Calculated properties

| compound | space group | theory | result |
|---|---|---|---|
| Nb6FeCo6Zn16 | Fm-3m | PBE | lattice parameter a 11.80 Å |
| monoclinic Au₃CuSn₄ | P2/m | r2SCAN | lattice parameter a 5.456 Å; b 4.322 Å; c lattice constant 7.442 Å; density 10.69 g/cm³; ⟨dNN⟩ 2.744 Å; β (conventional cell) 90.34 ° |